r2SCAN+rVV10 gives the removal of one surface atom as SiCl4(g) on H-saturated Si(111) (one H bonded to each top Si atom) after 5.2 HCl per nm² have been adsorbed (1.15 nm² cell) (remark: not checked against measurements; a rebuilt layer, which a real surface needn't reach; an upper bound) an E$_{removal}$ (easiest site found, any ligands from the surface) of 1.48 eV.